According to PBE, trigonal MgCdZnO3 (P3m1) has an electron band mass of 0.19 mₑ.
At the PBEsol level, cubic GaN shows an electron band mass of 0.16 mₑ. Experimentally, GaN (F-43m) has an electron mass of 0.15 m_e (zincblende, band edge).
According to PBE+D3(BJ), ZnSnBr6 (R3) has an electron band mass of 0.58 mₑ.
At the revPBE level, triclinic InGaP2N4O2 (P1) shows an electron band mass of 0.43 mₑ.
At the PBE level, tetragonal BaSrZrTiO6 (I-4) shows an electron band mass of 0.63 mₑ.
According to PBEsol, Na2Ag3Cl5 (C2/m) has an electron band mass of 0.31 mₑ.
According to r2SCAN+rVV10, Sn3S2Se4 (Cm) has an electron band mass of 0.30 mₑ.
According to PBE+D3, a 2D form of monoclinic ordered In0.75Ga0.25Se (Pm) (1 layer) has an electron band mass of 0.18 mₑ.
At the PBEsol level, a 2D form of 1T-HfS2 (P-3m1) (1 layer) shows an electron band mass of 0.41 mₑ.
According to WC, Zn2SnSiN4 (Pc) has an electron band mass of 0.18 mₑ.
At the PBEsol level, trigonal MoW2O9 (P-3m1) (remark: doubtful) shows an electron band mass of 0.22 mₑ.
At the r2SCAN level, YScGeSiO7 (P1) shows an electron band mass of 0.53 mₑ.
At the PBEsol level, CdAlGaS4 (I-4) shows an electron band mass of 0.23 mₑ.
According to PBE+D3(BJ), a 2D form of rhombohedral InSe (R3m) (1 layer) has an electron band mass of 0.18 mₑ.
At the LDA level, alpha-ZrNI (Pmmn) shows an electron band mass of 0.36 mₑ.
According to r2SCAN, cubic Ba2ZrTiO6 (Fm-3m) has an electron band mass of 0.66 mₑ.
At the PBEsol level, rhombohedral MgZnSnSiO6 (R3) shows an electron band mass of 0.29 mₑ.
According to r2SCAN, tetragonal HfO2 has an electron band mass of 0.90 mₑ.
According to LDA, a 2D form of tetragonal PbZnO2 (P4mm) (1 layer) has an electron band mass of 0.38 mₑ.
According to PBE, SnGe2N4 (P21/m) has an electron band mass of 0.18 mₑ.
According to PBE+D3(BJ), monoclinic Tl3Al3Se5Te (Cm) has an electron band mass of 0.11 mₑ.
At the WC level, orthorhombic ordered Rb0.5Na0.5O (Pmmn) shows an electron band mass of 0.91 mₑ.
According to r2SCAN+D3(BJ), a 2D form of rhombohedral ordered WSe1.75S0.25 (R3m) (2 layers) has an electron band mass of 0.40 mₑ.
At the PBEsol level, rhombohedral La2YH6F3 (R-3m) (remark: doubtful) shows an electron band mass of 1.71 mₑ.
According to WC, triclinic Sn2GeSiO8 (P-1) has an electron band mass of 0.21 mₑ.
At the PBEsol level, triclinic CaMg5W2O12 (P-1) (remark: doubtful) shows an electron band mass of 1.69 mₑ.
At the RPBE+D3 level, InGaAl10As12 (Amm2) (remark: doubtful) shows an electron band mass of 0.33 mₑ.
At the PBE+D3(BJ) level, a 2D form of orthorhombic Sb2Se3 (Pnma) (2 layers) shows an electron band mass of 0.19 mₑ.
At the GLLB-SC level, a 2D form of orthorhombic PbSe (Cmcm) (1 layer) shows an electron band mass of 0.15 mₑ.
At the PBEsol level, monoclinic RbReN2F2 (C2/c) (remark: doubtful) shows an electron band mass of 0.44 mₑ.
At the r2SCAN level, rhombohedral Hf2CoCuGe2 (R3m) shows an electron band mass of 0.50 mₑ.
According to r2SCAN+D3(BJ), a 2D form of rhombohedral ZnGa2S4 (R-3m) (1 layer) has an electron band mass of 0.21 mₑ.